Q: What does harmonic transition-state theory on r2SCAN+rVV10//rev-vdW-DF2 give for the surface reaction SiHF_ads → SiH_ads + F_ads on single-crystal Ru(0001) (remark: the same calculation in rev-vdW-DF2 missed its lab check on barriers; a bond is so stretched that an adsorbate may be little more than its pieces; the barrier may be far too high, as the path may not begin at the reactant's lowest pose)?
A: The log₁₀ of the forward rate constant kf (s⁻¹) at 200 °C is -4.1, the log₁₀ of the forward rate constant kf (s⁻¹) at 300 °C is -1.1 and the log₁₀ of the forward rate constant kf (s⁻¹) at 400 °C is 1.0.